First-principles data

Compound & Case & Theory & Frequency of the lowest Γ-point optical mode (negative values denote imaginary frequencies) [1/cm] \\
\hline
galena (lead(II) sulfide) & sheared by +3% between the [110] and [001] axes & rVV10 & 49.92 \\